Computed values

BaSrNI in R-3m
functional: r²SCAN+rVV10
hull distance: 7 meV atom⁻¹
cohesive energy per atom: 3.93 eV atom⁻¹
ρ: 5.27 g/cm^3
formation energy with SOC: -1.318 eV atom⁻¹